{"formula": "gaseous Mg(SiH3)2⁻", "case": "doublet, anion of: bis(silyl)magnesium", "xc": "ωB97X-D3(BJ)", "central atom–ligand distance d(Mg–Si) [Å]": 2.650, "bond angle ∠(Si–Mg–Si) [deg]": 116}
{"formula": "pristine NiAl(110)", "case": "Al atom (bonded to C and 2 Cl, and to Ni of the surface) of intact adsorbed AlMeCl2, adsorbate coverage of 1.08 per nm²", "xc": "PBEsol ΔSCF on r2SCAN+rVV10 geometries", "remark": "not checked against measurements", "core-level Al 2p3/2 binding-energy shift (relative to Al bonded to C and 2 Cl in gaseous AlMeCl2, after adding the adsorbate-free surface's work function) [eV]": -3.32}
{"formula": "H-transfer step from adsorbed CH₃C(CH)CC(CH)CH₃ to the Ru(101̄1) surface, CH₃C(CH)CC(CH)CH₃* → CH₃C(C)CC(CH)CH₃* + H*", "xc": "harmonic transition-state theory on RPBE//rev-vdW-DF2", "log10 of the rate constant of the forward reaction in s⁻¹ at 200 °C": 7.4, "log10 of the rate constant of the forward reaction in s⁻¹ at 300 °C": 8.5, "log10 of the rate constant of the forward reaction in s⁻¹ at 400 °C": 9.3, "base-10 logarithm of the per-site reverse rate constant in s⁻¹ at 300 °C and unit coverages": 5.2}
{"formula": "In-Ga-Zn oxide (amorphous, 1:1:4 metal atomic ratio)", "case": "Zn atom (bonded to 4 O and 1 H; to 5 O without the defect; 1.86 Å from the defect) at an O vacancy holding one H (charge +1; as H on metal; the missing O was bonded to 1 In and 3 Zn; nearest metals Zn at 1.9 Å, Zn at 1.9 Å, Zn at 1.9 Å, In at 2.4 Å and Zn at 3.4 Å)", "xc": "r2SCAN meta-GGA", "remark": "not checked against measurements; a learned potential made the glass; without the cell's charged background, about 0.2 eV higher per unit of positive charge; with the core hole its sign may differ", "initial-state Zn 1s core-level shift (CLS) from the mean Zn binding energy in the defect-free film [eV]": 0.74, "initial-state Zn 1s core-level binding energy shift relative to the same atom in the defect-free structure [eV]": 0.75}
{"formula": "solution-phase reaction H₂O + In(OH)₂(SbH₂)(H₂O) → In(OH)₃(H₂O) + SbH₃ (solvent: water)", "case": "1 mol dm⁻³ in pure water, undissociated forms, no explicit solvent", "xc": "PBE0-D3(BJ)/SMD//B3LYP-D4", "remark": "checked against only a few measurements", "change in Gibbs energy on reaction at 25 °C [kJ mol⁻¹]": 65.9}
{"formula": "appearance of Br⁺ from gaseous NbOBr₃ under electron impact (co-products: NbOBr₂ + 2 e⁻)", "xc": "ωB97M-V//ωB97X-D3(BJ)", "remark": "not checked against measurements", "thermodynamic threshold (T = 0 K) [eV]": 15.33}
{"formula": "clean (110) facet of W", "case": "reaction Si(nPr)(OMe)3 → Si(nPr)(OMe)2* + OMe* (Si(nPr)(OMe)3 = trimethoxy(propyl)silane), 1.13 nm² supercell", "xc": "optB88-vdW//r2SCAN+rVV10", "remark": "r2SCAN+rVV10 missed its lab check on barriers; the adsorbed molecule has a nearly broken bond", "activation energy from the adsorbed state [eV]": 0.09}
{"formula": "gaseous AlOF⁻", "case": "doublet, anion of: fluorooxoaluminium", "xc": "ωB97X-D3(BJ)", "Hirshfeld partial charge on aluminum [e]": 0.12, "Hirshfeld partial charge on oxygen [e]": -0.73, "Hirshfeld partial charge on fluorine [e]": -0.39, "Hirshfeld ρs(Al)": 0.79, "Hirshfeld ρs(O)": 0.15, "Hirshfeld ρs(F)": 0.06}